Simulation summary

When RePt5 (space group Cmmm) is calculated with DFT-HSE06 (remark: without LO-TO splitting), the top zone-centre optical mode is 195 1/cm. When InGa4As5 (space group Imm2) is calculated with DFT-PBEsol (remark: without LO-TO splitting), the top zone-centre optical mode is 261 1/cm. We ran PET-OMat-S+D3(BJ) (machine-learned potential) on Mg2Cd3S3Te2 (space group R3m) (remark: without LO-TO splitting) and found that its top zone-centre optical mode is 370 1/cm. We ran DFT-r2SCAN on Rb2LiIrCl6 (space group I4/m) (remark: doubtful; without LO-TO splitting) and found that its top zone-centre optical mode is 334 1/cm. We ran DFT-r2SCAN on AgCuAl2O4 (space group P-6m2) (-1% (0001) biaxial strain) (remark: without LO-TO splitting) and found that its top zone-centre optical mode is 848 1/cm. We ran N12 on AuSn (space group P-6m2) (remark: without LO-TO splitting) and found that its top zone-centre optical mode is 112 1/cm. We ran PET-OMAD-S (machine-learned potential) on LiCu2Si (space group Fm-3m) (at 10 GPa) (remark: without LO-TO splitting) and found that its top zone-centre optical mode is 489 1/cm. We ran DFT-r2SCAN on PtPbF6 (space group R-3) (keeping the PdPbF6 lattice) (remark: without LO-TO splitting) and found that its top zone-centre optical mode is 594 1/cm. We ran DFT-r2SCAN on HfZr2Pt3Zn3 (space group Amm2) (remark: without LO-TO splitting) and found that its top zone-centre optical mode is 209 1/cm. We ran DFT-PBEsol on Cs3KRb2Au3I3 (space group Cm) (remark: without LO-TO splitting) and found that its top zone-centre optical mode is 96 1/cm. We ran DFT-PBEsol on Ti4ZnInN2 (space group P-6m2) (remark: without LO-TO splitting) and found that its top zone-centre optical mode is 614 1/cm. When BaV2PdO8 (space group P-3) (+1% biaxial strain in the (11-20) plane) is calculated with DFT-r2SCAN (remark: without LO-TO splitting), the top zone-centre optical mode is 941 1/cm. When HgZnSe2 (space group Cm) (at 2 GPa) is calculated with PET-MAD-S 1.6 (machine-learned potential) (remark: without LO-TO splitting), the top zone-centre optical mode is 226 1/cm. We ran DFT-PBEsol on Cd3Mg2Te5 (space group I-4m2) (remark: without LO-TO splitting) and found that its top zone-centre optical mode is 276 1/cm. When CaPtSiGe2 (space group I4mm) (+2.4% equibiaxial strain in (110), other strain components zero) is calculated with HISS (remark: without LO-TO splitting), the top zone-centre optical mode is 340 1/cm. We ran DFT-r2SCAN on HfAgCu (space group I4mm) (remark: without LO-TO splitting) and found that its top zone-centre optical mode is 178 1/cm.